With r²SCAN + spin-orbit coupling, we obtain for SrFeRuAs2 (I-4m2) an orbital moments (spins along [1 −1 0], Fe) of 0.071 μB and an orbital moments (spins along [110], Fe) of 0.072 μB.
With r2SCAN, we obtain for the 193Ir Mössbauer spectrum of Sr2Ir2Al (Immm) a quadrupole splitting (Ir) of -4.83 mm/s, a field gradient Vzz (Ir) of -31.0 ×10²¹ V/m² and a field gradient's asymmetry (Ir) of 0.27.
Calculations on HgNpSnCl6 (P312) with r²SCAN+rVV10 yield a field gradient Vzz (Hg) of -0.89 ×10²¹ V/m², a field gradient's asymmetry (Hg) of 0.00, a quadrupole coupling size (Hg) of 8.30 MHz, a highest NQR line (Hg) of 4.15 MHz and a field gradient Vzz (Sn) of 1.24 ×10²¹ V/m².
Calculations on Pt3ZnB (C2/m) with r2SCAN yield a field gradient's asymmetry (B) of 0.23.